Calculations on the V(N)-P(Si) associate in beta-Si₃N₄ (charge -3, spin 1/2, on the N site with 3 Si at a mean 1.74 Å, about Cs symmetry, nucleus: N with 2 Si at 1.62 to 1.63 Å, 2.75 Å from the atom with the most spin) with HSE (remark: its atoms moved far from the named sites) yield a ¹⁴N principal hyperfine coupling constant (smallest in magnitude) of 41.2 MHz, a ¹⁴N HFC principal value A_ii (second largest in magnitude) of 41.5 MHz, a ¹⁴N hyperfine A-tensor eigenvalue with the largest absolute value of 58.0 MHz and a core-polarization correction to the ¹⁴N Fermi-contact hyperfine coupling of -4.84 MHz.
With r2SCAN + Boltzmann transport with a constant relaxation time, we obtain for Pd₃Ga₇ (Im-3m) (r²SCAN geometry) (remark: this method missed its lab check on Hall coefficients for a constant mean free path; the mean Hall coefficient's sign depends on the scattering that is assumed) an ordinary Hall effect (OHE) coefficient at 295 K (weak field, negative for electrons) of -0.715 ×10⁻¹⁰ m³/C.